Simulation summary

formula & symmetry & case & theory & remark & result \\
\hline
Ba2LaRuO6 & P-1 & neutral Ba vacancy, 30-atom cell & DFT (r2SCAN) & not the ground state & mean outward shift of the defect site's first shell of neighbours 0.150 Å; largest shift of a host atom 0.580 Å \\
NaBi2 & Fd-3m, no. 227 & K substituting for Na, doped with 6.25% potassium & DFT (r2SCAN) & doubtful: the k-mesh, or the interpolation on it, may be too coarse & mean distance from the doped site to its 16 nearest neighbours 3.966 Å; change in volume per atom -1.155 % \\
TaCu2Zn3 & P4/mmm, no. 123 & (110) surface plane, t_film = 6.0 Å & hybrid DFT (HSE06) & - & density of states within about 0.2 eV of the Fermi level 0.493 states/eV per atom \\
cadmium pyroborate (Cd2B2O5) & P-1, no. 2 & Zn substituting for Cd (site 2 of 2), site fraction 1/8 & CAM-B3LYP & - & calculated widest gap near the Fermi level 7.666 eV; calculated gap between filled and empty levels 7.666 eV \\
Ca2TiPt3Si4 & C222, no. 21 & - & DFT (LDA) & - & density of states within about 0.4 eV of the Fermi level 0.491 states/eV per atom \\
Mg5YAg6 & P2/m & (001) surface, 7.1 Å film & DFT (PBEsol) & doubtful & density of states within about 0.2 eV of the Fermi level 0.591 states/eV per atom \\
ordered Ga0.875Al0.125P0.875As0.125 & Cm, no. 8 & Ge substituting for P (site 1 of 7), site fraction 1/14 & hybrid DFT (HSE06) & doubtful: it includes the strain energy of another functional's geometry & substitution energy 1.89 eV \\
MnPdS2 & R-3m, no. 166 & (10-10) surface plane, t_film = 3.6 Å & HISS & doubtful: this k-mesh is coarse for a metal & work function 5.15 eV \\